We ran r²SCAN on Ti4Mo3 in Cm and found that its elastic constant (C11) is 246 GPa, its elastic constant (C12) is 115 GPa, its elastic constant (C13) is 118 GPa, its elastic constant (C22) is 288 GPa, its elastic constant (C23) is 109 GPa and its elastic constant (C33) is 233 GPa.
When In2S3 in Fddd is calculated with r²SCAN, the elastic constant (C11) is 94.3 GPa, the elastic constant (C12) is 31.3 GPa, the elastic constant (C13) is 27.5 GPa, the elastic constant (C22) is 95.6 GPa, the elastic constant (C23) is 28.0 GPa and the elastic constant (C33) is 99.2 GPa.
We ran r²SCAN+U+rVV10 on monoclinic CoN2H6Cl2 in C2/m, no. 12 and found that its elastic constant (C46) is 3.2 GPa.
When monoclinic Zn2GeF8 in C2/m, no. 12 is calculated with r²SCAN, the elastic constant (C44) is 25.2 GPa, the elastic constant (C55) is 14.7 GPa, the elastic constant (C66) is 18.9 GPa, the elastic constant (C15) is -15.0 GPa, the elastic constant (C25) is -1.8 GPa and the elastic constant (C35) is -1.9 GPa.